LDA on r2SCAN+rVV10 geometries run on free-standing (111) slab of polar orthorhombic (Pca21) HfO2 with 4 cation layers, polar along c, added OH⁻/H⁺ ion pairs at 1 per 45 Å² cell, anion on the positive face and cation on the negative (remark: not checked against measurements) finished: surface formation energy (mean of both faces, relative to the crystal and free H2O at 0 K) = 1.17 J/m2, formation energy relative to monoclinic P21/c bulk and gas-phase H2O at 0 K = 458.4 meV per cation, parent-crystal ΔE vs. bulk monoclinic (P21/c) = 48.6 meV per cation, reaction energy relative to the bare film per pair of charges added to the surfaces, with uptake of H2O (negative if favorable) = -2.596 eV
PBEsol on r2SCAN+rVV10 geometries run on a free-standing (001) film of 6 cation layers cut from tetragonal (P42/nmc) Hf0.5Zr0.5O2, indexed on a 3.6 × 3.6 × 5.2 Å cell, Hf and Zr in alternate planes, with 2 H2O taken up on each face per 26 Å² cell (remark: the same calculation in r2SCAN+rVV10 missed its lab check; it may have no barrier to the lower form; only metastable) finished: surface formation energy (mean of both faces, relative to the crystal and free H2O at 0 K) = -0.20 J/m2, adsorption energy per H2O relative to the bare film (negative if favorable) = -1.278 eV
PBEsol on r2SCAN+rVV10 geometries run on free-standing ZrO2 slab (parent phase: monoclinic P21/c, orientation: (111), cation layers: 5), with 1 × (3 O → 2 N) substitution on each surface per 49 Å² cell (remark: not checked against measurements) finished: surface formation energy (mean of both faces, relative to the crystal and free NH3 and H2O at 0 K) = 2.78 J/m2, total energy referenced to the monoclinic (P21/c) bulk crystal and isolated NH3 and H2O at T = 0 K = 857.2 meV per cation, substitution energy relative to the bare film per 3 O replaced with 2 N, with NH3 as reactant and H2O as product (negative if favourable) = 4.616 eV, abs. face-to-face vacuum-level offset = 0.00 eV
one-shot HSE06 on r2SCAN+rVV10 orbitals and geometries run on wurtzite GaN (11-20) slab model (space group P63mc, 10 cation layers, no substrate), with 1 adsorbed NH3 per face in a 29 Å² surface unit cell (remark: not checked against measurements) finished: surface formation energy (mean of both faces, relative to the crystal and free NH3 at 0 K) = 0.97 J/m2, E_rel (refs. bulk P63mc WZ and free NH3, 0 K) = 173.3 meV per cation, adsorption energy per NH3 relative to the bare film (negative if favorable) = -1.615 eV
HSE06 on r2SCAN+rVV10 geometries run on unsupported 2-cation-layer slab model of the rutile (P42/mnm) SnO2 (100) surface, nothing adsorbed on either face (remark: not checked against measurements) finished: surface formation energy (mean of both faces) = 1.31 J/m2, total energy referenced to the bulk rutile structure (space group P42/mnm) = 1247.0 meV per cation, abs. face-to-face vacuum-level offset = 0.00 eV
one-shot HSE06 on r2SCAN+rVV10 orbitals and geometries run on free-standing rock-salt (Fm-3m) MgO(110) slab with 10 cation layers, 2×2 cell, with 1 × (O replaced by 2 Cl) on each face per 50 Å² cell (remark: not checked against measurements) finished: surface formation energy (mean of both faces, relative to the crystal and free HCl and H2O at 0 K) = 1.34 J/m2, energy relative to the bulk rock salt (Fm-3m) phase and free HCl and H2O at 0 K = 207.1 meV per cation, reaction energy ΔE_r of the pristine film with HCl, releasing H2O, per O replaced by 2 Cl (negative if favourable) = -3.316 eV, ionization energy shift with respect to the bare film (referenced to the bulk band edge, average of both faces) = 1.28 eV
PBEsol on r2SCAN+rVV10 geometries run on free-standing (110)-cut slab of CaF₂-type CeO2 (Fm-3m) containing 8 cation planes, O → 2 F substitution, 1 per 42 Å² on each side (remark: not checked against measurements) finished: surface formation energy (mean of both faces, relative to the crystal and free HF and H2O at 0 K) = 0.36 J/m2, energy relative to the bulk cubic (fluorite, Fm-3m) phase and free HF and H2O at 0 K = 118.1 meV per cation, reaction energy ΔE_r of the pristine film with HF, releasing H2O, per O replaced by 2 F (negative if favourable) = -2.056 eV, abs. face-to-face vacuum-level offset = 0.00 eV
LDA on rescaled PBEsol geometries run on titanium mononitride [Fm-3m], (7 -1 1) facet, unreconstructed, vicinal to (100), most stable step-edge termination (PBEsol, mid-range chemical potentials), lowest-coordinated atom 3-fold N, excess of 0.5 N atoms per period relative to bulk plus terraces (remark: not checked against measurements) finished: surface formation energy (chemical potentials midway between the pure elements' limits) = 2.26 J/m2
RPBE//rev-vdW-DF2 run on CuAl intermetallic [C2/m], (110) surface, outer planes as cut: Cu/Al/Cu/Cu at depths of 0.0/0.4/0.6/1.0 Å, axes: 12.1 × 4.1 × 6.9 Å (remark: not checked against measurements) finished: surface formation energy (at mid-range chemical potentials) = 1.34 J/m2
PBEsol on r2SCAN+rVV10 geometries run on unsupported 9-cation-layer slab model of the rutile (P42/mnm) GeO2 (001) surface, nothing adsorbed on either face (remark: not checked against measurements) finished: surface formation energy (mean of both faces) = 2.17 J/m2, total energy referenced to the bulk rutile structure (space group P42/mnm) = 585.0 meV per cation, abs. face-to-face vacuum-level offset = 0.00 eV
LDA on r2SCAN+rVV10 geometries run on wurtzite ZnO (0001) slab model (space group P63mc, 3 cation layers, no substrate), 2×2 surface unit cell, area 36 Å², 2 F⁻ added to the positively charged face and an equal number of H⁺ to the negatively charged face (remark: not checked against measurements) finished: surface formation energy (mean of both faces, relative to the crystal and free HF at 0 K) = 0.36 J/m2, E_rel (refs. bulk P63mc WZ and free HF, 0 K) = 136.2 meV per cation
RPBE on rescaled PBEsol geometries run on metallic rhodium [Fm-3m], (401) surface, unreconstructed (100) vicinal (remark: not checked against measurements) finished: surface formation energy = 2.27 J/m2
PBEsol run on MoSi2, (4 3 -1) surface, C11b structure, unreconstructed, vicinal to (110), lowest-energy edge termination in PBEsol at midway chemical potentials, whose least coordinated atom is Si with 5 neighbours, stoichiometric (remark: not checked against measurements) finished: surface formation energy = 2.55 J/m2
r2SCAN+rVV10//rev-vdW-DF2 run on pentatitanium trisilicide [P63/mcm], (10-10) surface, outer planes as cut: Si2/Ti2/Ti2/Ti2Si2 at depths of 0.0/0.4/0.9/2.5 Å (remark: not checked against measurements) finished: surface formation energy = 2.51 J/m2
LDA on r2SCAN+rVV10 geometries run on β-Ga2O3 film (C2/m phase, (001) orientation, free-standing, 6 cation layers), orientation referred to a 12.2 Å × 3.0 Å × 5.8 Å cell, 2×1 periodic cell, after adsorption of 2 NH3 per 37 Å² on each face (remark: not checked against measurements) finished: surface formation energy (mean of both faces, relative to the crystal and free NH3 at 0 K) = -0.15 J/m2, energy relative to the bulk β (C2/m) phase and free NH3 at 0 K = -29.7 meV per cation, adsorption energy per NH3 relative to the bare film (negative if favorable) = -2.152 eV